Computed values

When orthorhombic Zr₃TiN₄O₂ [Amm2] is calculated with LDA (remark: doubtful), the effective mass of electrons is 0.31 m₀.

When tetragonal Fe₂Sn₃Si [I4mm] is calculated with r2SCAN, the calculated energy band gap is 0.00 eV.

We ran rev-vdW-DF2 on rhombohedral InGeTe [R3̄m] (remark: doubtful: it includes the strain energy of another functional's geometry) and found that its formation energy is -0.15 eV per atom.

When monoclinic Ta₃Al₂Si₄ [C2] (on the lattice of Mo3Al2Si4) is calculated with r2SCAN, the electron-phonon interaction constant lambda is 0.131 and the mean free path of electrons at 300 K is 32.03 nm.

When orthorhombic La₂Fe₃MoC₄ [C222] is calculated with r2SCAN, the mean Mo–neighbor distance (4 nearest neighbors) is 2.081 Å.

When Sr2Bi2O7 [Imma] (-1.6% uniaxial strain along [001]) is calculated with optB88-vdW, the volume per atom is 15.7 Å³/atom.

We ran r2SCAN on InAl2N3 [P-3m1] (+1.6% uniaxial strain along [11-20]) and found that its ⟨ε⊥⟩ is -0.332 %.

We ran HSE06 on BaLa2O3 [P-3m1] and found that its calculated energy band gap is 0.00 eV.

When CsRbCaBr4 [I4mm] (on the lattice of CsRbCaCl4) is calculated with r2SCAN (remark: without LO-TO splitting), the top zone-centre optical mode is 311 cm^-1.

We ran r2SCAN on orthorhombic InAlBi₂ [Pmmn] and found that its lowest zone-centre optic mode frequency (negative when imaginary) is 12.43 cm^-1.

When rhombohedral strontium plumbate (SrPbO₃) [R3̄] is calculated with PBEsol (remark: without LO-TO splitting), the top zone-centre optical mode is 529 cm^-1.

We ran r2SCAN on HgZnCdSe3 [Cc] and found that its effective mass of electrons is 0.06 m₀.

When orthorhombic aluminum phosphide (AlP) [Cmc2₁] is calculated with r2SCAN, the volume per atom is 20.5 Å³/atom.

We ran HSE06 on monoclinic Y₁₀PN [P2/m] (+3% biaxial strain in the (001) plane, other dimensions held) and found that its calculated energy band gap is 0.00 eV.

When orthorhombic ZrCoZn [Cmcm] (+1.6% uniaxial strain along [001]) is calculated with PBEsol, the lowest zone-centre optic mode frequency (negative when imaginary) is 131.4 cm^-1.

When orthorhombic copper germanium selenide [Imm2] (+0.5% biaxial strain in the (010) plane) is calculated with r²SCAN+SOC, the N(E) within ~0.2 eV of EF is 0.134 states/eV per atom.

When orthorhombic LaTiNO₂ [I2₁2₁2₁] is calculated with r²SCAN+rVV10, the volume per atom is 12.2 Å³/atom.

When orthorhombic Mg₂Cd₃Se₂Te₃ [Imm2] (at 8 GPa) is calculated with SevenNet-l3i5 (machine-learned potential), the volume per atom is 28.2 Å³/atom.

When Mg2Sc2Rh3 [R-3m] is calculated with PET-MAD-S 1.6 (machine-learned potential), the C44 is 32.68 GPa, the Poisson's ratio from the Hill-averaged bulk and shear moduli is 0.336, the vL (polycrystal) is 4.950 km/s, the transverse sound velocity vt of the polycrystalline aggregate is 2.462 km/s and the θD from the mean sound velocity is 315.2 K.

When Fr4Na4Te3Se [I4mm] (+1% uniaxial strain along [110]) is calculated with PBEsol, the lowest zone-centre optic mode frequency (negative when imaginary) is 27.73 cm^-1.

We ran HSE06 on hexagonal LuInS₂ [P6₃/mmc] and found that its D_calc is 5.928 g/cc, its average nearest-neighbor distance is 2.823 Å, its unit cell dimension a is 3.896 Å, its c is 15.08 Å and its mean distance between the lutetium site and the 6 closest atoms is 2.696 Å.

We ran r²SCAN+SOC on trigonal La₃In₂Ga [P3̄m1] and found that its formation energy is -0.63 eV per atom.

We ran PET-OMat-S (machine-learned potential) on tetragonal Zr₂Cu₂Si₂AsP [P4mm] and found that its lowest zone-centre optic mode frequency (negative when imaginary) is 100.6 cm^-1.

When orthorhombic bismuth arsenate (BiAsO₄) [Pbcn] is calculated with r²SCAN+D3(BJ), the calculated minimum vertical band gap is 3.567 eV.